| compound | space group | system | theory | remark | result |
|---|---|---|---|---|---|
| silver hexaselenohypodiphosphate | P2$_{1}$2$_{1}$2$_{1}$ | iodine on the selenium site, on the 4a site, fractional coordinates 0.21, 0.88, 0.74 | DD-RSH-CAM | - | (+1/0) defect level above the top of the valence band 1.00 eV; (+1/0) defect level below the bottom of the conduction band 1.17 eV; (0/−1) defect level above the top of the valence band 1.17 eV; (0/−1) defect level below the bottom of the conduction band 1.00 eV |
| zinc-blende ZnSe | F-43m | Al on Zn's site next to a vacancy of Zn | HSE06 hybrid DFT | shallow levels aren't counted | lowest stable charge state -1 e |